DFT results

As2 P1 (space group #8) by r²SCAN+rVV10 → 4s orbital population per As atom (occupied states) 1.8, occupied As 4s band center relative to the valence band maximum -11.04 eV, 4p orbital population per As atom (occupied states) 3.2, occupied As 4p band center relative to the valence band maximum -4.16 eV, 3p orbital population per P atom (occupied states) 3.3, occupied P 3p band center relative to the valence band maximum -4.06 eV
Mn1 O4 P1 Rb1 (space group #4) by r²SCAN+U → 2p orbital population per O atom (occupied states) 5.1, occupied O 2p band center relative to the valence band maximum -3.75 eV